We ran r²SCAN on a (110) slab of Bi2Pd (Fm-3m) (9.5 Å thick film) and found that its workfunction is 4.19 eV. When the (110) surface of W2IrPt (P4/mmm) (3.9 Å film) is calculated with r2SCAN+rVV10+SOC, the workfunction is 4.75 eV.